1. CaCd2Ga2N4 (Cm): PET-OMat-S (machine-learned potential) VRH shear modulus G 51.91 GPa, Hill Young's modulus E_H 133.8 GPa, Poisson's ratio (Hill) 0.289, polycrystalline longitudinal sound velocity 5.424 km/s, shear sound speed (polycrystalline) 2.954 km/s, Debye temperature Θ_D from the average sound velocity 404.3 K
2. GaVO4 (F-43m): LDA+U VRH shear modulus G 18.17 GPa, Hill Young's modulus E_H 51.45 GPa, elastic stiffness coefficient c11 116.1 GPa, elastic stiffness coefficient c12 94.50 GPa, elastic stiffness coefficient c44 25.75 GPa
3. CdOSc2 (R3m): MACE-MPA-0 (machine-learned potential) VRH shear modulus G 53.64 GPa, Hill Young's modulus E_H 138.6 GPa, elastic stiffness coefficient c11 205.4 GPa, elastic stiffness coefficient c12 91.06 GPa, elastic stiffness coefficient c13 61.62 GPa, elastic stiffness coefficient c33 169.5 GPa
4. O8Pb3Sn (Pm): SevenNet-0 (machine-learned potential) VRH shear modulus G 32.55 GPa, Hill Young's modulus E_H 86.01 GPa, ω_max(Γ) of the simulation cell 539.0 cm-1, E_mix (ref. PbO2 and SnO2, both Pnma) 9.853 meV per atom, Poisson's ratio (Hill) 0.321, polycrystalline longitudinal sound velocity 3.734 km/s
5. NiO4Sr3 (R-3c): PBEsol VRH shear modulus G 50.61 GPa, Hill Young's modulus E_H 128.6 GPa, elastic stiffness coefficient c11 184.4 GPa, elastic stiffness coefficient c12 72.06 GPa, elastic stiffness coefficient c13 50.92 GPa, elastic stiffness coefficient c33 136.7 GPa
6. GaInSSe (R3m): MACE-MPA-0 (machine-learned potential) (remark: doubtful: it relaxed to a cell whose proportions differ from the given one's by over 8%) VRH shear modulus G 11.84 GPa, Hill Young's modulus E_H 31.19 GPa, elastic stiffness coefficient c11 70.68 GPa, elastic stiffness coefficient c12 36.87 GPa, elastic stiffness coefficient c13 16.26 GPa, elastic stiffness coefficient c33 24.29 GPa
7. IrMo7 (Pm-3): PBEsol VRH shear modulus G 126.8 GPa, Hill Young's modulus E_H 332.1 GPa, elastic stiffness coefficient c11 538.7 GPa, elastic stiffness coefficient c12 166.3 GPa, elastic stiffness coefficient c44 97.65 GPa, Poisson's ratio (Hill) 0.309
8. AsBGa3N3 (P3m1): MACE-MPA-0 (machine-learned potential) (remark: doubtful: the cell is unstable against strain in DFT) VRH shear modulus G 25.69 GPa, Hill Young's modulus E_H 69.65 GPa, elastic stiffness coefficient c11 186.6 GPa, elastic stiffness coefficient c12 115.8 GPa, elastic stiffness coefficient c13 23.54 GPa, elastic stiffness coefficient c33 101.7 GPa
9. MoNTi (P4/mmm): PET-OMat-S (machine-learned potential) VRH shear modulus G 82.35 GPa, Hill Young's modulus E_H 222.1 GPa, elastic stiffness coefficient c11 309.1 GPa, elastic stiffness coefficient c12 229.2 GPa, elastic stiffness coefficient c13 176.8 GPa, elastic stiffness coefficient c33 420.7 GPa
10. B2Mn2Pt (Cmmm): MACE-MPA-0 (machine-learned potential) (remark: doubtful: it relaxed to a cell whose proportions differ from the given one's by over 8%) VRH shear modulus G 125.9 GPa, Hill Young's modulus E_H 310.0 GPa, Poisson's ratio (Hill) 0.231, polycrystalline longitudinal sound velocity 5.683 km/s, shear sound speed (polycrystalline) 3.361 km/s, Debye temperature Θ_D from the average sound velocity 519.2 K
11. At3KNa2 (P-3m1): PET-MAD-S 1.6 (machine-learned potential) VRH shear modulus G 5.00 GPa, Hill Young's modulus E_H 13.09 GPa, elastic stiffness coefficient c11 17.51 GPa, elastic stiffness coefficient c12 7.17 GPa, elastic stiffness coefficient c13 9.36 GPa, elastic stiffness coefficient c33 16.13 GPa
12. AgZr5 (P4/mmm): PET-MAD-S 1.6 (machine-learned potential) VRH shear modulus G 26.47 GPa, Hill Young's modulus E_H 71.55 GPa, elastic stiffness coefficient c11 119.9 GPa, elastic stiffness coefficient c12 48.30 GPa, elastic stiffness coefficient c13 73.97 GPa, elastic stiffness coefficient c33 90.15 GPa
13. Br6KV (C2/m): PET-OMat-S (machine-learned potential) VRH shear modulus G 1.76 GPa, Hill Young's modulus E_H 4.73 GPa, Poisson's ratio (Hill) 0.343, polycrystalline longitudinal sound velocity 1.513 km/s, shear sound speed (polycrystalline) 0.739 km/s, Debye temperature Θ_D from the average sound velocity 74.40 K
14. AgSbTe (C2/m): PET-OMat-S (machine-learned potential) VRH shear modulus G 12.98 GPa, Hill Young's modulus E_H 33.80 GPa, Poisson's ratio (Hill) 0.302, polycrystalline longitudinal sound velocity 2.612 km/s, shear sound speed (polycrystalline) 1.392 km/s, Debye temperature Θ_D from the average sound velocity 149.8 K
15. CO8Si3 (C2): SevenNet-0 (machine-learned potential) VRH shear modulus G 24.45 GPa, Hill Young's modulus E_H 64.16 GPa, Poisson's ratio (Hill) 0.312, polycrystalline longitudinal sound velocity 6.475 km/s, shear sound speed (polycrystalline) 3.386 km/s, Debye temperature Θ_D from the average sound velocity 461.9 K
16. Pb2SnS2Se (P3m1): PBEsol VRH shear modulus G 32.44 GPa, Hill Young's modulus E_H 82.09 GPa, elastic stiffness coefficient c11 99.51 GPa, elastic stiffness coefficient c12 30.25 GPa, elastic stiffness coefficient c13 45.26 GPa, elastic stiffness coefficient c33 83.53 GPa
17. AlBiTeZn (R3m): PET-OMat-S (machine-learned potential) VRH shear modulus G 23.95 GPa, Hill Young's modulus E_H 59.90 GPa, elastic stiffness coefficient c11 74.84 GPa, elastic stiffness coefficient c12 24.96 GPa, elastic stiffness coefficient c13 19.27 GPa, elastic stiffness coefficient c33 83.92 GPa
18. Eu2Mg2SiGe (Pmc21): MACE-MPA-0 (machine-learned potential) VRH shear modulus G 32.22 GPa, Hill Young's modulus E_H 78.09 GPa, Poisson's ratio (Hill) 0.212, polycrystalline longitudinal sound velocity 4.143 km/s, shear sound speed (polycrystalline) 2.505 km/s, Debye temperature Θ_D from the average sound velocity 284.1 K
19. N4RuTiV2 (P3m1): PET-OMat-S (machine-learned potential) VRH shear modulus G 47.46 GPa, Hill Young's modulus E_H 133.5 GPa, elastic stiffness coefficient c11 308.2 GPa, elastic stiffness coefficient c12 247.0 GPa, elastic stiffness coefficient c13 153.1 GPa, elastic stiffness coefficient c33 411.4 GPa
20. Hf2Se4Br3Cl (P1): PET-OMAD-S+D3(BJ) (machine-learned potential) VRH shear modulus G 18.85 GPa, Hill Young's modulus E_H 47.02 GPa, ω_max(Γ) of the simulation cell 310.1 cm-1, E_mix (ref. HfSe2Cl2 and HfSe2Br2, both P-1) 1.782 meV per atom, Poisson's ratio (Hill) 0.247
21. P2Se3 (diphosphorus triselenide) (P-3m1): rev-vdW-DF2 VRH shear modulus G 22.97 GPa, Hill Young's modulus E_H 58.26 GPa, elastic stiffness coefficient c11 117.7 GPa, elastic stiffness coefficient c12 30.05 GPa, elastic stiffness coefficient c13 16.84 GPa
22. AgCaSb (F-43m): PET-OMat-S (machine-learned potential) VRH shear modulus G 23.06 GPa, Hill Young's modulus E_H 59.80 GPa, elastic stiffness coefficient c11 72.24 GPa, elastic stiffness coefficient c12 37.32 GPa, elastic stiffness coefficient c44 27.79 GPa, Poisson's ratio (Hill) 0.296
23. GeO8SrV2 (C2/m): CHGNet 0.3.0 (machine-learned potential) VRH shear modulus G 24.63 GPa, Hill Young's modulus E_H 61.64 GPa, Poisson's ratio (Hill) 0.251, polycrystalline longitudinal sound velocity 4.476 km/s, shear sound speed (polycrystalline) 2.580 km/s, Debye temperature Θ_D from the average sound velocity 349.0 K
24. Ge3S4Sn3Te2 (Cm): PET-OMAD-S (machine-learned potential) VRH shear modulus G 18.39 GPa, Hill Young's modulus E_H 47.59 GPa, ω_max(Γ) of the simulation cell 236.5 cm-1, Poisson's ratio (Hill) 0.293, polycrystalline longitudinal sound velocity 3.385 km/s, shear sound speed (polycrystalline) 1.830 km/s
25. Sn2GeSi (P-4m2): GFN1-xTB (tight binding) VRH shear modulus G 17.71 GPa, Hill Young's modulus E_H 48.76 GPa, elastic stiffness coefficient c11 90.29 GPa, elastic stiffness coefficient c12 54.13 GPa, elastic stiffness coefficient c13 55.45 GPa, elastic stiffness coefficient c33 83.35 GPa
26. HfSSe3Sn (Cm): PET-OMat-S+D3(BJ) (machine-learned potential) VRH shear modulus G 20.87 GPa, Hill Young's modulus E_H 52.46 GPa, ω_max(Γ) of the simulation cell 304.6 cm-1, E_mix (ref. HfSnS4 and HfSnSe4, both P3m1) 4.873 meV per atom, Poisson's ratio (Hill) 0.257
27. BaSrAu2P2 (P-3m1): HSE06 VRH shear modulus G 40.09 GPa, Hill Young's modulus E_H 99.82 GPa, elastic stiffness coefficient c11 144.4 GPa, elastic stiffness coefficient c12 44.69 GPa, elastic stiffness coefficient c13 33.72 GPa, elastic stiffness coefficient c33 91.35 GPa
28. ordered Mg0.4Cd0.2Hg0.2Zn0.2S (Cm): PET-OMat-S (machine-learned potential) VRH shear modulus G 20.13 GPa, Hill Young's modulus E_H 53.88 GPa, ω_max(Γ) of the simulation cell 342.0 cm-1, Poisson's ratio (Hill) 0.338, polycrystalline longitudinal sound velocity 4.478 km/s, shear sound speed (polycrystalline) 2.215 km/s
29. Cs2F5Rh (P4/mmm): HSE06 VRH shear modulus G 13.45 GPa, Hill Young's modulus E_H 34.01 GPa, elastic stiffness coefficient c11 34.36 GPa, elastic stiffness coefficient c12 7.82 GPa, elastic stiffness coefficient c13 12.03 GPa, elastic stiffness coefficient c33 117.4 GPa
30. ordered Zr0.2Ti0.8C (I4/m): PET-OMAD-S (machine-learned potential) VRH shear modulus G 149.0 GPa, Hill Young's modulus E_H 365.2 GPa, elastic stiffness coefficient c11 459.7 GPa, elastic stiffness coefficient c12 116.5 GPa, elastic stiffness coefficient c13 92.63 GPa, elastic stiffness coefficient c33 474.0 GPa
31. AuBrRb2 (R-3m): SevenNet-0+D3(BJ) (machine-learned potential) (remark: doubtful: it relaxed to a cell whose proportions differ from the given one's by over 8%) VRH shear modulus G 7.36 GPa, Hill Young's modulus E_H 18.85 GPa, elastic stiffness coefficient c11 21.13 GPa, elastic stiffness coefficient c12 8.27 GPa, elastic stiffness coefficient c13 11.63 GPa, elastic stiffness coefficient c33 25.43 GPa
32. LaPtNiAl (R3m): PET-OMat-S (machine-learned potential) VRH shear modulus G 30.98 GPa, Hill Young's modulus E_H 82.99 GPa, elastic stiffness coefficient c11 147.9 GPa, elastic stiffness coefficient c12 61.91 GPa, elastic stiffness coefficient c13 58.42 GPa, elastic stiffness coefficient c33 125.5 GPa